| Crystal | Symmetry | Case | Theory | Cell volume per atom [A^3/atom] |
|---|---|---|---|---|
| Si3Ge5 | Pmm2 | (100) in-plane biaxial strain of +1.5% | PET-OMat-S (machine-learned potential) | 22.9 |